freestanding HfO2 membrane with (211) faces and 4 cation layers, derived from the antipolar orthorhombic Pbca polymorph, indexing cell: 10.0 × 5.2 × 5.0 Å, adsorbates: none by one-shot HSE06 on r²SCAN+rVV10 orbitals and geometries (remark: this method missed its lab check; the k-mesh can miss a band edge) -> ionisation energy I from bulk E_v (mean of top and bottom faces) 8.36 eV
free-standing (100) slab of polar orthorhombic (Pca21) ZrO2 with 6 cation layers, peroxide-type oxygen adsorption on both sides, 2 O per side per 26 Å² cell, polar c-axis by HSE06 on r²SCAN+rVV10 geometries (remark: this method missed its lab check; the k-mesh can miss a band edge) -> ionisation energy I from bulk E_v (mean of top and bottom faces) 9.88 eV
vacuum-separated Hf0.5Zr0.5O2 (101) slab containing 8 cation planes and constructed from the tetragonal structure (space group P42/nmc), pristine surface, alternating planes of hafnium and zirconium, indexed using lattice parameters 3.6, 3.6 and 5.2 Å by one-shot HSE06 on r²SCAN+rVV10 orbitals and geometries (remark: this method missed its lab check; the k-mesh can miss a band edge) -> ionisation energy I from bulk E_v (mean of top and bottom faces) 8.32 eV